CCSD(T)//PBE0-D3(BJ) run on gas-phase reaction B(NEt2)3 + HF → BF(NEt2)2 + HNEt2 (remark: not checked against measurements; the barrier from the reactants' complex may be much higher) finished: single-step enthalpy of the transition state relative to separated reactants at 298 K = 45.8 kJ/mol
PW6B95-D3(BJ)//ωB97X-D3(BJ) run on addition RuO4(g) + SiH2Cl2(g) → RuO3(SiH2ClO)Cl(g) (remark: not checked against measurements) finished: Δ‡H at 298 K (singlet PES, referenced to separated reactants) = 105.2 kJ/mol
ωB97M-V//ωB97X-D3(BJ) run on gas-phase protolysis MoO2Cl2 + CH3CH(CH3)OH → MoO2(CH3CH(CH3)O)Cl + HCl (remark: this method missed its lab check on activation energies) finished: Δ‡H at 298 K (singlet PES, referenced to separated reactants) = 17.9 kJ/mol
ωB97M-V//PBE0-D3(BJ) run on the gas-phase reaction Ge(OEt)2 → Ge(OH)(OEt) + C2H4 (remark: not checked against measurements) finished: one-step enthalpic barrier at 298 K = 264.4 kJ/mol, one-step free-energy barrier, ΔG‡, at T = 298 K and p = 1 bar = 264 kJ/mol, one-step free-energy barrier, ΔG‡, at T = 500 K and p = 1 bar = 263 kJ/mol, one-step free-energy barrier, ΔG‡, at T = 700 K and p = 1 bar = 262 kJ/mol
r2SCAN-D4//ωB97X-D3(BJ) run on the gas-phase reaction Hf(CH3)2Cp2 + cyclo[OSiH2OSiH2] → Hf(OSiH2OSiH2(cyclo[CHCHCHCHCH]))(CH3)2Cp, second reactant: a molecular model of a siloxane ring of two Si; surface modeled: silica (remark: not checked against measurements) finished: Δ‡H at 298 K (singlet PES, referenced to separated reactants) = 58.9 kJ/mol
r2SCAN-D4//ωB97X-D3(BJ) run on gas-phase reaction HF + Si(NH2)4 → NH3 + SiF(NH2)3, second reactant: a molecular model of an amino group; surface modeled: silicon nitride (remark: not checked against measurements; part of the path wasn't followed, so the barrier may be higher) finished: Δ‡H at 298 K (singlet PES, referenced to separated reactants) = -11.2 kJ/mol
PW6B95-D3(BJ)//ωB97X-D3(BJ) run on formation of YCl2 and HCl from YCl3 and a free H atom via gas-phase abstraction (remark: the same calculation in ωB97M-V missed its lab check on activation energies; the saddle lies below the separated products) finished: Δ‡H at 298 K (doublet PES, referenced to separated reactants) = 53.0 kJ/mol
ωB97M-V//PBE0-D3(BJ) run on gas-phase reaction VCp2 + HF → VCpF + CpH (remark: not checked against measurements; the saddle lies below the separated products; the barrier from the reactants' complex may be much higher) finished: single-step enthalpy of the transition state relative to separated reactants at 298 K = 66.0 kJ/mol, ΔG^‡ at 298 K, 1 bar for one step, referenced to isolated reactants = 98 kJ/mol, ΔG^‡ at 500 K, 1 bar for one step, referenced to isolated reactants = 121 kJ/mol, ΔG^‡ at 700 K, 1 bar for one step, referenced to isolated reactants = 144 kJ/mol
PBE0-D3(BJ) run on the gas-phase reaction GeH3(NiPr2) → GeH4 + iPrN=CMe2 (remark: not checked against measurements) finished: one-step enthalpic barrier at 298 K = 287.2 kJ/mol, molar entropy of activation for one step at 298 K and 1 bar = -9 J/(mol K)
r2SCAN-D4//ωB97X-D3(BJ) run on gas-phase reaction Si(OCH3)3(CH2CH2CH3) + cyclo[CH2SiH2CH2SiH2] → Si(OCH3)2(CH2CH2CH3)(CH2SiH2CH2SiH2OCH3), second reactant: a molecular model of a carbosilane ring of two Si; surface modeled: a low-k organosilicate (remark: not checked against measurements) finished: Δ‡H at 298 K (singlet PES, referenced to separated reactants) = 143.1 kJ/mol
PW6B95-D3(BJ)//ωB97X-D3(BJ) run on gas-phase reaction Si(CH3)3(N(CH3)2) + cyclo[OSiH2OSiH2] → Si(CH3)3(OSiH2OSiH2N(CH3)2), second reactant: a molecular model of a siloxane ring of two Si; surface modeled: silica (remark: not checked against measurements) finished: Δ‡H at 298 K (singlet PES, referenced to separated reactants) = 2.0 kJ/mol
r2SCAN-D4//PBE0-D3(BJ) run on gas-phase reaction SiH3(NHEt) → SiH4 + HN=CHMe (remark: not checked against measurements) finished: one-step enthalpic barrier at 298 K = 290.4 kJ/mol